According to PBE+D3(BJ), B6N5P (P-6m2) has a cell volume per atom of 10 Å3/atom. At the PET-OMAD-S (machine-learned potential) level, Sn2Si3Ge5 (Imm2) (+2% biaxial strain in the (001) plane) shows a cell volume per atom of 24 Å3/atom.